Calculated properties

Calculations on ordered Hf0.5Zr0.5O2 (P-4m2) with HSE06@PBE yield a computed smallest direct gap of 6.446 eV.
Calculations on Ba2Ag2CSe (P-6m2) (at 1 GPa) with PET-MAD-S 1.6 (machine-learned potential) yield a volume of 24.8 Å³/atom.